Computed values

fluorinated monoclinic ZrO2(001), with 7.5 bridging F per nm², after replacing 1.9 O per nm² by 2 F each, reaction O(surface) + F2(g) → 2 F(surface) + 1/2 O2(g), 1.07 nm² cell
functional: rev-vdW-DF2//r2SCAN+rVV10
remark: not checked against measurements; a rebuilt layer, which a real surface needn't reach
average ΔE of reaction over the coverage range from zero to the present coverage: -4.58 eV

initially bare CoSi2(111), ending in a Si-Co-Si trilayer, after adsorbing 16.4 Br per nm², reaction 1/2 Br2(g) → Br(surface), 1.10 nm² cell
functional: r2SCAN+rVV10
remark: not checked against measurements; a rebuilt layer, which a real surface needn't reach; r2SCAN+rVV10's magnetism here may be an artefact
average ΔE of reaction over the coverage range from zero to the present coverage: -1.23 eV
mean reaction energy between 12.8 nm⁻² and this coverage: -0.34 eV

reconstructed clean β-Si3N4(0001) surface after adsorption of 9.3 HF molecules per nm², reaction HF(g) → HF(surface, split or whole), 1.50 nm² cell
functional: (RPA+rSE)@PBEsol//r2SCAN+rVV10
remark: not checked against measurements; a rebuilt layer, which a real surface needn't reach; its edge-sharing tetrahedra may be unusually reactive
average ΔE of reaction over the coverage range from zero to the present coverage: -2.96 eV

Ag(111) surface carrying 1.2 adsorbed bromine atoms per nm², with no termination before adsorption, reaction HBr(g) → Br(surface) + 1/2 H2(g), 0.86 nm² cell
functional: RPBE//r2SCAN+rVV10
remark: r2SCAN+rVV10 missed its lab check
average ΔE of reaction over the coverage range from zero to the present coverage: -0.60 eV

bare tetragonal SrTiO3(001), TiO2-ended, after 0.8 O per nm² were each replaced by 2 Cl, reaction O(surface) + 2 HCl(g) → 2 Cl(surface) + H2O(g), 1.21 nm² cell
functional: RPBE//r2SCAN+rVV10
remark: not checked against measurements
average ΔE of reaction over the coverage range from zero to the present coverage: -1.53 eV

Al(100) surface carrying 12.6 adsorbed iodine atoms per nm², with no termination before adsorption, reaction HI(g) → I(surface) + 1/2 H2(g), 1.27 nm² cell
functional: r2SCAN+rVV10
remark: this method missed its lab check; a lower structure may exist; a rebuilt layer, which a real surface needn't reach
average ΔE of reaction over the coverage range from zero to the present coverage: -1.25 eV

fluorinated (110) face of rutile-phase GeO2 with, per square nanometer, 5.6 terminal and 5.6 bridging fluorine atoms and an additional 7.5 adsorbed HF, reaction HF(g) → HF(surface, split or whole), 1.07 nm² cell
functional: HSE06//r2SCAN+rVV10
remark: not checked against measurements; a rebuilt layer, which a real surface needn't reach; sensitive to the slab's thickness
average ΔE of reaction over the coverage range from zero to the present coverage: -0.57 eV
mean reaction energy between 5.6 nm⁻² and this coverage: -0.81 eV

Ge(110), with one H on each top Ge atom, after adsorbing 4.4 O per nm², reaction 1/2 O2(g) → O(surface), 1.36 nm² cell
functional: HSE06//r2SCAN+rVV10
remark: r2SCAN+rVV10 missed its lab check on metals
average ΔE of reaction over the coverage range from zero to the present coverage: -2.66 eV
mean reaction energy between 1.5 nm⁻² and this coverage: -2.71 eV

Nb(110) surface carrying 9.8 adsorbed nitrogen atoms per nm², with no termination before adsorption, reaction 1/2 N2(g) → N(surface), 0.92 nm² cell
functional: rev-vdW-DF2//r2SCAN+rVV10
remark: r2SCAN+rVV10 missed its lab check; a rebuilt layer, which a real surface needn't reach
average ΔE of reaction over the coverage range from zero to the present coverage: -2.65 eV
mean reaction energy between 6.5 nm⁻² and this coverage: -2.59 eV

initially bare α-quartz SiO2(0001), closed by siloxane bridges, after replacing 7.0 O per nm² by 2 Cl each, reaction O(surface) + 2 HCl(g) → 2 Cl(surface) + H2O(g), 1.44 nm² cell
functional: HSE06//r2SCAN+rVV10
remark: not checked against measurements; a rebuilt layer, which a real surface needn't reach
average ΔE of reaction over the coverage range from zero to the present coverage: 0.15 eV
mean reaction energy between 4.9 nm⁻² and this coverage: 0.78 eV

initially bare W(110), after adsorbing 7.1 Br per nm², reaction 1/2 Br2(g) → Br(surface), 0.85 nm² cell
functional: r2SCAN+rVV10
remark: this method missed its lab check
average ΔE of reaction over the coverage range from zero to the present coverage: -2.69 eV
mean reaction energy between 4.7 nm⁻² and this coverage: -2.30 eV

Si(110), with one H on each top Si atom, after replacing 4.8 H per nm² by I, reaction H(surface) + HI(g) → I(surface) + H2(g), 1.25 nm² cell
functional: RPBE//r2SCAN+rVV10
remark: r2SCAN+rVV10 missed its lab check on metals
average ΔE of reaction over the coverage range from zero to the present coverage: -0.32 eV
mean reaction energy between 2.4 nm⁻² and this coverage: -0.14 eV

Mo(100) surface carrying 5.1 adsorbed hydrogen atoms per nm², with no termination before adsorption, reaction H(g) → H(surface), 0.79 nm² cell
functional: r2SCAN+rVV10
remark: this method missed its lab check; a rebuilt layer, which a real surface needn't reach; r2SCAN+rVV10's magnetism here may be an artefact
average ΔE of reaction over the coverage range from zero to the present coverage: -3.07 eV

GaN(0001) with 75% of the surface Ga atoms terminated by NH2 and 25% by NH3, after replacement of 2.9 NH2/nm² with Cl, reaction NH2(surface) + HCl(g) → Cl(surface) + NH3(g), 1.05 nm² cell
functional: r2SCAN+rVV10
remark: not checked against measurements; the polar slab has an unscreened field
average ΔE of reaction over the coverage range from zero to the present coverage: -1.16 eV
mean reaction energy between 1.0 nm⁻² and this coverage: -1.07 eV

Ir(100) surface carrying 13.6 adsorbed sulfur atoms per nm², with no termination before adsorption, reaction H2S(g) → S(surface) + H2(g), 1.18 nm² cell
functional: rev-vdW-DF2//r2SCAN+rVV10
remark: r2SCAN+rVV10 missed its lab check; a rebuilt layer, which a real surface needn't reach
average ΔE of reaction over the coverage range from zero to the present coverage: -1.15 eV

(11-20) face of 4H-SiC, initially bare, after uptake of 14.9 O per square nanometre, reaction O(g) → O(surface), 1.07 nm² cell
functional: r2SCAN+rVV10
remark: this method missed its lab check on metals; a lower structure may exist; a rebuilt layer, which a real surface needn't reach
average ΔE of reaction over the coverage range from zero to the present coverage: -6.81 eV

initially bare GaAs(110), after adsorbing 2.2 HCl per nm², reaction HCl(g) → HCl(surface, split or whole), 1.35 nm² cell
functional: HSE06//r2SCAN+rVV10
remark: r2SCAN+rVV10 missed its lab check on metals
average ΔE of reaction over the coverage range from zero to the present coverage: -1.16 eV
mean reaction energy between 0.7 nm⁻² and this coverage: -1.21 eV

(-111) surface of monoclinic HfO2, bare at first, after ligand exchange of 6.9 O per nm² at a ratio of 2 Br per O, reaction O(surface) + 2 HBr(g) → 2 Br(surface) + H2O(g), 1.31 nm² cell
functional: (RPA+rSE)@PBEsol//r2SCAN+rVV10
remark: not checked against measurements; a rebuilt layer, which a real surface needn't reach; rSE may overbind here
average ΔE of reaction over the coverage range from zero to the present coverage: -0.59 eV

O adsorbed on clean InP(110), coverage 24.5 nm⁻², reaction 1/2 O2(g) → O(surface), 1.47 nm² cell
functional: r2SCAN+rVV10
remark: this method missed its lab check on metals; a rebuilt layer, which a real surface needn't reach
average ΔE of reaction over the coverage range from zero to the present coverage: -3.11 eV
mean reaction energy between 16.3 nm⁻² and this coverage: -3.05 eV

initially bare diamond(100), with symmetric dimers (2×1), after adsorbing 11.9 HF per nm², reaction HF(g) → HF(surface, split or whole), 1.01 nm² cell
functional: RPBE//r2SCAN+rVV10
remark: r2SCAN+rVV10 missed its lab check on metals; r2SCAN+rVV10's magnetism here may be an artefact
average ΔE of reaction over the coverage range from zero to the present coverage: -1.82 eV
mean reaction energy between 7.9 nm⁻² and this coverage: -0.13 eV

initially bare Cu(100), after adsorbing 7.9 S per nm², reaction H2S(g) → S(surface) + H2(g), 1.01 nm² cell
functional: rev-vdW-DF2//r2SCAN+rVV10
remark: r2SCAN+rVV10 missed its lab check
average ΔE of reaction over the coverage range from zero to the present coverage: -1.22 eV

initially clean AlN(10-10) with 9.7 adsorbed HCl molecules per nm², reaction HCl(g) → HCl(surface, split or whole), 0.93 nm² cell
functional: RPBE//r2SCAN+rVV10
remark: not checked against measurements; a rebuilt layer, which a real surface needn't reach
mean reaction energy between 6.5 nm⁻² and this coverage: -0.31 eV

Au(111) surface carrying 4.6 adsorbed oxygen atoms per nm², with no termination before adsorption, reaction 1/2 O2(g) → O(surface), 0.87 nm² cell
functional: rev-vdW-DF2//r2SCAN+rVV10
remark: r2SCAN+rVV10 missed its lab check; a rebuilt layer, which a real surface needn't reach
average ΔE of reaction over the coverage range from zero to the present coverage: -0.08 eV
mean reaction energy between 3.4 nm⁻² and this coverage: 0.00 eV